DD-PBE0 on HSE06 geometries run on diamond (C), Al_C-Be_C pair, q = 0, S = 1/2, approximate Cs symmetry finished: total spin-up minus spin-down population of the Al atoms = 0.05 electrons, total spin-up minus spin-down population of the Be atoms = 0.01 electrons, total spin-up minus spin-down population of the C atoms = 0.94 electrons
r²SCAN+rVV10 run on a shorted capacitor of wurtzite Al0.67Sc0.33N (0001) between Mo(110) electrodes, 8 cation planes thick, ordered alloy with zigzag chains of the rarer cation, bcc Mo strained to fit the film, single domain, with In in place of all the outermost cations at its top interface, polarized toward the top interface, planes counted from the interface that the polarization points away from (remark: not checked against measurements; an interface reacted) finished: avg. cation Bader charge, cation plane no. 1 = 2.18 e, avg. cation Bader charge, cation plane no. 2 = 2.23 e, avg. cation Bader charge, cation plane no. 3 = 2.23 e, avg. cation Bader charge, cation plane no. 4 = 2.22 e, avg. cation Bader charge, cation plane no. 5 = 2.22 e, avg. cation Bader charge, cation plane no. 6 = 2.22 e
transition-state theory on ωB97M-V//r²SCAN+rVV10 run on hydroxylated α-cristobalite SiO2(101) with 4.9 single silanols per nm², reaction O-Mn(EtCp)* + H2S → O-Mn(SH)* + EtCpH (co-reactant's ligand exchange; following O-H* + Mn(EtCp)2 → O-Mn(EtCp)* + EtCpH; the grafted Mn is bonded to one O and one OH of the surface), surface cell area 1.63 nm² (remark: r2SCAN+rVV10 missed its lab check on barriers; the products lie above the transition state) finished: log10 of the rate in s⁻¹ per unoccupied site for gas-phase reactant at 1 Torr crossing the barrier at 100 °C = -1.0, log10 of the rate in s⁻¹ per unoccupied site for gas-phase reactant at 1 Torr crossing the barrier at 200 °C = -0.3, log10 of the rate in s⁻¹ per unoccupied site for gas-phase reactant at 1 Torr crossing the barrier at 300 °C = 0.1, log10 of the rate in s⁻¹ per unoccupied site for gas-phase reactant at 1 Torr crossing the barrier at 400 °C = 0.5, log10 k (s⁻¹) for barrier crossing from the adsorbed state, 100 °C = 3.2, log10 k (s⁻¹) for barrier crossing from the adsorbed state, 200 °C = 5.0
r²SCAN with half a core hole run on amorphous phase of In-Ga-Zn-O with 1:1:4 cation stoichiometry, O atom (neighbours Zn at 1.91 Å (which has 4 O), Zn at 2.00 Å (4 O), Zn at 2.11 Å (4 O), In at 2.16 Å (6 O)), quenched structure 5, no defects, broadening of 1 eV, energy axis shifted so the ZnO peak matches experiment (remark: not checked against measurements; a learned potential made the glass) finished: O K-edge absorption cross section at the 1st of 2 peaks = 1.26 Mb, peak absorption cross section at the oxygen K edge (2nd peak out of 2) = 0.55 Mb
GGA-PBEsol run on Cu [Fm-3m, no. 225], fully relaxed (111)[1-10] shear deformation finished: Cauchy shear stress at 17.5% shear strain = 2.49 GPa
rev-vdW-DF2 run on Ru(cyclo[C(CH2CH2)CHCHCHCH])(EtCp) adsorbed on Al/Ru-terminated RuAl(110) (remark: an adsorbate's ring lies on the surface, and has nearly left its metal) finished: carbon–hydrogen bond length in the adsorbate = 1.24 Å, maximum C–C bond distance in the adsorbate = 1.54 Å
RPBE run on Cu-for-Mo substitution at the commensurate tetragonal MoSi2(110)/β-Si3N4(0001) interface, area per solute 0.53 nm², supercell with 3:1 surface cells, rotation angle 29.9°, in-plane strains in Si3N4 of 3.1% and 2.8% (remark: not checked against measurements; an idealized interface, with no sites tried inside the Si3N4) finished: solute binding energy at the most stable site relative to a substitutional site in bulk MoSi2, negative if bound = -3.08 eV
harmonic transition-state theory on r²SCAN+rVV10//rev-vdW-DF2 run on reaction Rh(acac)(cod)* → Rh(CH3C(O)CHC(CH2)O)(cod)* + H* on Rh(111) precovered with 4.5 C2H5 per nm², 1.57 nm² cell, acac: acetylacetonate, cod: 1,5-cyclooctadiene (remark: the same calculation in rev-vdW-DF2 missed its lab check on clean surfaces' barriers; the slab's lower magnetic state isn't used; may be too fast, as any rise to the separated fragments isn't counted) finished: log₁₀ of the forward rate constant k_f (s⁻¹) at 200 °C = 5.1, log₁₀ of the forward rate constant k_f (s⁻¹) at 300 °C = 6.4, log₁₀ of the forward rate constant k_f (s⁻¹) at 400 °C = 7.3, log10 of the reactive sticking coefficient at 300 °C, neglecting site blocking by the layer = -3.3
r²SCAN+rVV10 run on bare (111)-oriented Ag, gain peak (mostly the antisymmetric deformation of CH3 bonded to N) in the infrared difference spectrum (after less before, reacting groups only, field normal to the surface, 20 cm-1 line width) of the step SiMe3(NMe2) → SiMe3* + NMe2*, 1.2 nm² supercell (remark: not checked against measurements; the product may have lower forms) finished: integrated absorption intensity A gained per cell, as for one IR line of equal height = 3.1 km/mol
r²SCAN run on Mn replacing Ni at the coincidence heterointerface of NiAl(110) and the Ta-terminated (0001) face of WC-prototype TaN, most compressed Ni site substituted (one solute per 1.51 nm²), 13:20 commensurate cells, misorientation 16.1°, TaN strains 1.5% and -0.6% (remark: not checked against measurements; an idealized interface, with no sites tried inside the TaN) finished: E_seg relative to a substitutional site in bulk NiAl (negative if bound) = 0.07 eV
ωB97M-V/SMD//B3LYP-D4 run on first transition state in the aqueous oxidation of the Si-Si bond of Si(OH)3-SiH2CH3 (a cluster model of carbon-doped silicon) by H2O2, 3 further explicit waters, etchant at 1 mol/L, multistep oxidation; at this point: Si-O forms and 3 H transfers finished: Si-Si Wiberg bond order (bond to the leaving group) = 0.84, central Si atomic charge (IAO) = 1.50 e, IAO charge on the leaving Si = 0.50 e, Wiberg bond index of the forming Si–O bond = 0.46
r²SCAN on r²SCAN+rVV10 geometries run on Ru(0001), with a quarter layer of O in hcp hollows (2×2), O atom (bonded to C and Si) of intact adsorbed Si(nPr)(OMe)3, coverage 0.57 per nm² finished: Bader charge on O in the ground state = -1.39 e, Q_Bader of O (final state, incl. core-hole charge) = -0.79 e, screening electrons gained by the adsorbate with the core hole (Bader count, which overstates charge transfer) = 0.26
LAK on r²SCAN geometries run on amorphous Ga-Zn mixed oxide with a molar Ga-to-Zn ratio of 1:2, Zn atom (bonded to 2 O; to 3 O without the defect; 1.44 Å from the defect) at an O vacancy (charge 0; the missing O was bonded to 4 Zn; nearest metals Zn at 1.4 Å, Zn at 1.4 Å, Zn at 1.7 Å, Zn at 3.1 Å and Zn at 3.4 Å) (remark: such values missed their lab check; a learned potential made the glass) finished: nuclear quadrupole coupling constant C_Q of ⁶⁷Zn = 40.9 MHz
r²SCAN run on an O vacancy near the interface of SiO2 on Si(111), 0.6 Å into the amorphous SiO2 from interface 1, at a site bonded to 2 Si (remark: one site in one model; shallow levels aren't counted) finished: q for all E_F within the Si band gap = 0.00 e
LAK on r²SCAN geometries run on amorphous phase of In-Ga-Zn-O with 2:3:1 cation stoichiometry, O atom (bonded to 1 In and 2 Ga; to 2 In and 2 Ga without the defect; 2.17 Å from the defect) at an O vacancy (charge 0; the missing O was bonded to 2 In and 2 Ga; nearest metals In at 1.9 Å, Ga at 1.9 Å, Ga at 2.4 Å, In at 2.4 Å and In at 3.6 Å) (remark: such values missed their lab check; a learned potential made the glass) finished: ¹⁷O quadrupole coupling C_Q (eQV_zz/h) = 5.05 MHz
PBEsol on rescaled r²SCAN geometries run on Ta4N5 [I4/m, no. 87], C_i defect, CH4/H2 atmosphere at 1 bar per gas, in the absence of compound formation (remark: not checked against measurements) finished: log₁₀ solubility of C (C/host atomic ratio) at 100 °C = -54.2, log₁₀ solubility of C (C/host atomic ratio) at 400 °C = -28.1, log₁₀ solubility of C (C/host atomic ratio) at 800 °C = -15.8